ωB97M-V//r2SCAN+rVV10 run on amorphous GaF3, ligand transfer F* + SiHCl(CH3)2 → Cl* + SiHF(CH3)2, which hands Cl to a top Ga atom (originally bonded to 5 F), 1.39 nm² cell (remark: r2SCAN+rVV10 missed its lab check on barriers; one site of one small amorphous model) finished: activation energy from the adsorbed state = 0.25 eV, transition state energy with respect to the separated reactants = -0.35 eV, backward barrier from the adsorbed product state = 0.98 eV
DFT (PBEsol) run on β-Si3N4(0001) with 6.0 NH2/nm² and 6.0 NH/nm², band of the antisymmetric N-H stretch of NH2 bonded to Si (one mode per cell) at the reacting site after the step N-HfCl(NH2)2* + NH3 → N-Hf(NH2)3* + HCl (earlier: HfCl4 binds at N-H and loses Cl as HCl, then NH3 replaces the grafted group's Cl with NH2, releasing HCl (twice)), 1.5 nm² surface cell (remark: not checked against measurements; the product may have lower forms; rough, from few k-points) finished: in-plane infrared intensity I_x + I_y per cell = 33 km/mol
DFT (PBEsol) run on Cd-doped wurtzite ZnO with Cd on 8.33% of cation sites, (0001) epitaxial film, biaxial strain of -1%, alloy modelled by one Zn44Cd4O48 SQS, spatially uniform P reversal passing through hexagonal BN-like layers (remark: the same calculation in r2SCAN+rVV10 missed its lab check; real films switch at far lower fields) finished: theoretical intrinsic coercivity from the steepest slope of the polarization-reversal path, forward = 34.2 MV/cm, intrinsic coercive field for backward switching, from the steepest slope of the energy path = 33.7 MV/cm
r2SCAN+rVV10 run on pristine iridium (111) substrate, C atom (in C5H7CuO2; bonded to H and 2 C) of the adsorbed product of the step Cu(acac)2 → Cu(acac)* + acac*, areal coverage of 0.98 per square nanometer (remark: the product may have lower forms) finished: C-H bond distance = 1.08 Å, length of the C–C bond = 1.40 Å, height z (z = 0 at the top heavy atom of the adsorbate-free surface) = 5.0 Å